First-principles data

the reaction H2O* → OH* + H* on Si-terminated tetragonal MoSi2(112) / RPBE//rev-vdW-DF2 / ETS − EIS, with the adsorbed reactant as initial state: 0.49 eV / transition-state energy relative to the gas-phase reactant: 0.36 eV
reaction SiH2SiH2* → 2 SiH2* on Si-terminated C54-TiSi2(111) / r2SCAN+rVV10//rev-vdW-DF2 (remark: the same calculation in rev-vdW-DF2 missed its lab check; the saddle has no imaginary mode on a rigid slab) / ETS − EIS, with the adsorbed reactant as initial state: 0.31 eV
surface reaction HCN* → CH* + N* on the Si-terminated MnP-type RhSi(011) surface (axes b < a < c) / optB88-vdW//rev-vdW-DF2 (remark: the same calculation in rev-vdW-DF2 missed its lab check) / ETS − EIS, with the adsorbed reactant as initial state: 2.26 eV / transition-state energy relative to the gas-phase reactant: 1.26 eV
F-transfer step from adsorbed CF2 to the Rh(111) surface, CF2* → CF* + F* / RPBE//rev-vdW-DF2 / ETS − EIS, with the adsorbed reactant as initial state: 0.43 eV
decomposition of Ir(CH2CHCH2)3* to Ir(CH2CHCH2)2(CH2CHCH)* + H* over Al/Ir-terminated IrAl(110) in the presence of coadsorbed CH2CHCH2 (2.8 nm⁻²), A = 1.79 nm² / rev-vdW-DF2 (remark: this method missed its lab check on clean surfaces' barriers) / ETS − EIS, with the adsorbed reactant as initial state: 0.46 eV / transition-state energy relative to the gas-phase reactant: -0.18 eV
H-transfer step from adsorbed AlHCl to the Ni(111) surface, AlHCl* → AlCl* + H* / optB88-vdW//rev-vdW-DF2 (remark: the same calculation in rev-vdW-DF2 missed its lab check; the saddle is mainly another motion than the bond's breaking) / ETS − EIS, with the adsorbed reactant as initial state: 0.21 eV
the reaction CHCH(O)CHC* → CCHCH(C)O* + H* on Ru(0001) / rev-vdW-DF2 (remark: this method missed its lab check) / ETS − EIS, with the adsorbed reactant as initial state: 0.37 eV
*CH3C → *CH2C + *H on theta-CuAl2(001) (Al-terminated) / r2SCAN+rVV10//rev-vdW-DF2 (remark: the same calculation in rev-vdW-DF2 missed its lab check; the surface itself rearranges) / ETS − EIS, with the adsorbed reactant as initial state: 1.43 eV
the reaction Al(N(CH3)2)(C2H5)* → Al(C2H5)* + N(CH3)2* on Al-terminated Al3Ta(110) / rev-vdW-DF2 (remark: this method missed its lab check) / ETS − EIS, with the adsorbed reactant as initial state: 0.94 eV
Ni(CH2CHCH2)2(ads) → Ni(CH2CHCH2)(CH2CHCH)(ads) + H(ads) on NiSi(111) with mixed Ni/Si termination / r2SCAN+rVV10//rev-vdW-DF2 (remark: the same calculation in rev-vdW-DF2 missed its lab check) / ETS − EIS, with the adsorbed reactant as initial state: 1.24 eV / transition-state energy relative to the gas-phase reactant: -2.32 eV
elementary step BHOC(CH3)(CHC(CH3)(O))(ads) → acac(ads) + BH(ads) on the Mo(321) surface, acac: acetylacetonate / optB88-vdW//rev-vdW-DF2 (remark: the same calculation in rev-vdW-DF2 missed its lab check) / ETS − EIS, with the adsorbed reactant as initial state: 0.37 eV
surface reaction Al(N(CH3)2)Cl(ads) → AlCl(ads) + N(CH3)2(ads) on Al-terminated γ-TiAl(110) / RPBE//rev-vdW-DF2 / ETS − EIS, with the adsorbed reactant as initial state: 0.85 eV
Mo(HI)N* dissociation to MoN* + HI* on β-Mo2N(001) (Mo/N termination) / optB88-vdW//rev-vdW-DF2 (remark: the same calculation in rev-vdW-DF2 missed its lab check) / ETS − EIS, with the adsorbed reactant as initial state: 0.34 eV
the reaction Al(CH3CH(CH2)CH3)2F* → Al(CH3CH(CH2)CH3)2* + F* on Al/Rh-terminated RhAl(110) / optB88-vdW//rev-vdW-DF2 (remark: the same calculation in rev-vdW-DF2 missed its lab check) / ETS − EIS, with the adsorbed reactant as initial state: 0.87 eV / transition-state energy relative to the gas-phase reactant: -1.36 eV
surface reaction CH3CH(CH3)NC(CH3)(O)NCH(CH3)CH3_ads → CH3CH(CH3)NC(CH3)O_ads + CH3CH(CH3)N_ads over Cu(111) / r2SCAN+rVV10//rev-vdW-DF2 (remark: the same calculation in rev-vdW-DF2 missed its lab check) / ETS − EIS, with the adsorbed reactant as initial state: 0.22 eV
reaction Al(C2H5)2(EtCp)* → Al(C2H5)2* + (EtCp)* on Al/Ni-terminated NiAl(110) / rev-vdW-DF2 (remark: this method missed its lab check; a bond is so stretched that an adsorbate may be little more than its pieces; only an estimate, as no saddle converged) / ETS − EIS, with the adsorbed reactant as initial state: 0.39 eV
the reaction Ti(NH2)F2* → Ti(NH2)F* + F* on N/Ti-terminated TiN(100) / r2SCAN+rVV10//rev-vdW-DF2 (remark: the same calculation in rev-vdW-DF2 missed its lab check) / ETS − EIS, with the adsorbed reactant as initial state: 1.44 eV
elementary step SiBr2CH3* + * → CH3* + SiBr2* on tetragonal WSi2(112) with Si termination / RPBE//rev-vdW-DF2 (remark: only an estimate, as no saddle converged) / ETS − EIS, with the adsorbed reactant as initial state: 1.31 eV
elementary step SiIN(C(CH3)(NCH3))(CH3)* → SiI* + Me-amd* on CsCl-structured RuSi(110) with mixed Ru/Si termination, Me-amd: N,N'-dimethylacetamidinate / optB88-vdW//rev-vdW-DF2 (remark: the same calculation in rev-vdW-DF2 missed its lab check; the saddle has no imaginary mode on a rigid slab) / ETS − EIS, with the adsorbed reactant as initial state: 0.52 eV
cyclo[C(CH2CH3)(SiH3)CHCHCHCH]* → EtCp* + SiH3* on Si-terminated NiSi2(111) / r2SCAN+rVV10//rev-vdW-DF2 (remark: the same calculation in rev-vdW-DF2 missed its lab check) / ETS − EIS, with the adsorbed reactant as initial state: 0.84 eV / transition-state energy relative to the gas-phase reactant: -0.13 eV
the reaction Pt(MeCp)(CH2)(CH3)2* → Pt(MeCp)(CH3)2* + CH2* on Si-terminated PtSi(011) (axes b < a < c) / r2SCAN+rVV10//rev-vdW-DF2 (remark: the same calculation in rev-vdW-DF2 missed its lab check; the barrier may be far too high, as the path may not begin at the reactant's lowest pose) / ETS − EIS, with the adsorbed reactant as initial state: 1.54 eV
ring-to-chain isomerization of adsorbed C6 on Si-terminated NbSi2(10-12), chain-C6: a chain of bare carbon atoms, ring-C6: a ring of bare carbon atoms / RPBE//rev-vdW-DF2 (remark: the surface itself rearranges) / ETS − EIS, with the adsorbed reactant as initial state: 0.47 eV
the reaction AlH(CH3)2Br* → Al(CH3)2Br* + H* on Al-terminated Al3Ti(110) / optB88-vdW//rev-vdW-DF2 (remark: the same calculation in rev-vdW-DF2 missed its lab check; the top lies below the separated reactants or products) / ETS − EIS, with the adsorbed reactant as initial state: 0.09 eV
surface reaction CH3CH(CH3)NC(CH3)(O)NC(CH3)CH3_ads → CH3CH(CH3)NC(CH3)O_ads + CH3C(CH3)N_ads over Co(0001) / optB88-vdW//rev-vdW-DF2 (remark: the same calculation in rev-vdW-DF2 missed its lab check) / ETS − EIS, with the adsorbed reactant as initial state: 0.23 eV
HCHO(ads) → HCO(ads) + H(ads) on CoSi(100) with mixed Co/Si termination / rev-vdW-DF2 (remark: this method missed its lab check) / ETS − EIS, with the adsorbed reactant as initial state: 0.41 eV / transition-state energy relative to the gas-phase reactant: -1.06 eV
cleavage of hydrogen from surface-bound CH3CH2CH2CH2, with CH3CH2CH2CH and H both staying adsorbed, on Mo3Si(110) terminated by silicon / rev-vdW-DF2 (remark: this method missed its lab check) / ETS − EIS, with the adsorbed reactant as initial state: 0.99 eV
CH3C(N)N(ads) → CH3CN(ads) + N(ads) on CoAl(110) with mixed Al/Co termination / RPBE//rev-vdW-DF2 / ETS − EIS, with the adsorbed reactant as initial state: 1.25 eV
the reaction CCN* → C2* + N* on Si-terminated IrSi(011) (axes b < a < c) / r2SCAN+rVV10//rev-vdW-DF2 (remark: the same calculation in rev-vdW-DF2 missed its lab check; a much lower path may exist) / ETS − EIS, with the adsorbed reactant as initial state: 3.16 eV
CH2OH* → CH2* + OH* on Si/Ti-terminated Ti5Si3(0001) / optB88-vdW//rev-vdW-DF2 (remark: the same calculation in rev-vdW-DF2 missed its lab check; the program warned about an electronic state) / ETS − EIS, with the adsorbed reactant as initial state: 0.11 eV
reaction SiH* → H* + Si* on Sc/Si-terminated ScSi(010) (axes c < a < b) / optB88-vdW//rev-vdW-DF2 (remark: the same calculation in rev-vdW-DF2 missed its lab check; the program warned about an electronic state) / ETS − EIS, with the adsorbed reactant as initial state: 0.41 eV
cleavage of hydrogen from surface-bound CH3CH(CH3)NH2, with CH3CH(CH3)NH and H both staying adsorbed, on CoSi2(111) terminated by silicon / RPBE//rev-vdW-DF2 / ETS − EIS, with the adsorbed reactant as initial state: 0.99 eV / transition-state energy relative to the gas-phase reactant: 0.52 eV